Computed values

crystal  space group  system  functional  remark  density of states within about 0.2 eV of the Fermi level [states/eV per atom]
Zr2PtGe  -  thin (010)-oriented layer, about 8 Å thick (on the ordered crystal's own axes), with Ag for the outermost Pt  r2SCAN  -  0.902
SrMg2PtGa  I4mm  (100) surface, 6.6 Å film  HISS+SOC  doubtful  0.434